| compound | space group | case | method | result |
|---|---|---|---|---|
| Mg2Zr3Zn2 (001) | I4/mmm, #139 | - | RPBE | energy of chlorine adsorption with the revised Perdew–Burke–Ernzerhof (RPBE) functional -1.87 eV; E_ads of OH (RPBE) -1.19 eV; ΔE_Cl* − ΔE_OH* from RPBE -0.68 eV |
| ZnAl2 | P-3m1 | (0001) surface | RPBE | energy of chlorine adsorption with the revised Perdew–Burke–Ernzerhof (RPBE) functional -0.53 eV |
| MgGaAl (210) | Pnma, #62 | slab: large | RPBE | energy of chlorine adsorption with the revised Perdew–Burke–Ernzerhof (RPBE) functional -1.17 eV; E_ads of OH (RPBE) -0.99 eV; ΔE_Cl* − ΔE_OH* from RPBE -0.18 eV |
| Mg2Cu3Ge (10-12) | P63/mmc, #194 | - | RPBE | energy of chlorine adsorption with the revised Perdew–Burke–Ernzerhof (RPBE) functional -1.67 eV; E_ads of OH (RPBE) -0.94 eV; ΔE_Cl* − ΔE_OH* from RPBE -0.73 eV |